TiHf$_{2}$CN$_{2}$ (space group P$\bar{3}$m1), zirconium-on-hafnium substitution, 1 of 8 replaced
functional: r²SCAN
substitution energy: 0.2 eV

PdTlF$_{3}$ (space group Pm$\bar{3}$m), mercury-on-thallium substitution, 1 of 8 replaced
functional: vdW-DF3-opt2
remark: doubtful: it includes the strain energy of another functional's geometry
substitution energy: 2.0 eV

ZrCo$_{2}$Si$_{2}$ (space group I4/mmm), magnesium-on-cobalt substitution, 1 of 10 replaced
functional: r2SCAN+rVV10
substitution energy: 2.3 eV

PdSrTe (space group P6$_{3}$/mmc), sulfur-on-tellurium substitution, 1 of 18 replaced
functional: optB88-vdW
remark: doubtful: it includes the strain energy of another functional's geometry
substitution energy: -0.5 eV

GaRhHfMg (space group F$\bar{4}$3m), indium-on-gallium substitution, 1 of 8 replaced
functional: PBEsol
substitution energy: 0.7 eV

Ga$_{3}$RuSc$_{3}$Ge$_{2}$ (space group P31m), titanium-on-scandium substitution, 1 of 9 replaced
functional: PBEsol
substitution energy: 0.9 eV

WC-type NbN (space group P-6m2), Lu substituting for Nb, 1 in 18
functional: r²SCAN
substitution energy: 0.7 eV

Al$_{3}$Pd$_{2}$Ba (space group Cmcm), silver-on-palladium substitution, 1 of 8 replaced
functional: optB88-vdW
remark: doubtful: it includes the strain energy of another functional's geometry
substitution energy: 1.4 eV

In7NP3As3 (space group Imm2), Ga substituting for In (site 7 of 7), 1 in 14
functional: MACE-MPA-0 (machine-learned potential)
substitution energy: -0.3 eV

Sr$_{4}$GeTeI$_{2}$ (space group P2/m), phosphorus-on-germanium substitution, 1 of 4 replaced
functional: HSE06
substitution energy: -1.3 eV

PtSn$_{3}$S$_{3}$Se$_{5}$ (space group P3m1), bismuth-on-platinum substitution, 1 of 4 replaced
functional: PBEsol
remark: doubtful: it includes the strain energy of another functional's geometry
substitution energy: 0.9 eV

PtIr (space group P4/nmm), rhodium-on-iridium substitution, 1 of 16 replaced
functional: MACE-MPA-0 (machine-learned potential)
substitution energy: -0.1 eV

theta-tantalum(III) nitride, molybdenum-on-tantalum substitution, 1 of 18 replaced
functional: PET-MAD-S 1.6 (machine-learned potential)
substitution energy: 1.7 eV

ZnRu$_{6}$Si$_{5}$ (space group C2/m), lead-on-silicon substitution (site 1 of 3), 1 of 10 replaced
functional: PET-OMAD-S (machine-learned potential)
substitution energy: 3.8 eV

La12AgAl3 (space group P4/mmm), Cd substituting for Al (site 2 of 2), 1 in 6
functional: r²SCAN
substitution energy: 0.3 eV

RhTeBr, sulfur-on-bromine substitution in a sheet, 1 of 12 replaced
functional: r²SCAN
substitution energy: 1.1 eV

TiCu2Al (space group Fm-3m), Cd substituting for Al, 1 in 8
functional: optB88-vdW
remark: doubtful: it includes the strain energy of another functional's geometry
substitution energy: 0.9 eV

Zn$_{3}$BeSe$_{4}$ (space group P$\bar{4}$3m), tellurium-on-selenium substitution, 1 of 16 replaced
functional: MS-PBEl
remark: doubtful: it includes the strain energy of another functional's geometry
substitution energy: 0.7 eV

SnZn$_{5}$Ti$_{2}$ (space group Pbam), silver-on-zinc substitution (site 3 of 3), 1 of 20 replaced
functional: r²SCAN
substitution energy: 0.6 eV

Ga$_{2}$Ru$_{3}$Mg$_{3}$B (space group P31m), manganese-on-magnesium substitution, 1 of 9 replaced
functional: MACE-MPA-0 (machine-learned potential)
substitution energy: -0.1 eV

Al$_{4}$Ni$_{2}$IrRu (space group R$\bar{3}$m), copper-on-iridium substitution, 1 of 4 replaced
functional: r²SCAN
substitution energy: 1.4 eV

VNbCSn (space group P-3m1), Mo substituting for V, 1 in 8
functional: HSE06
substitution energy: 0.9 eV

Ba2ScP2 (space group C2/c), Se substituting for P, 1 in 12
functional: HSE06
substitution energy: -0.5 eV

Al$_{10}$Nb$_{3}$Ti$_{3}$ (space group Cmmm), zirconium-on-niobium substitution (next to 12 Al), 1 of 6 replaced
functional: SOGGA
remark: doubtful: it includes the strain energy of another functional's geometry
substitution energy: -0.6 eV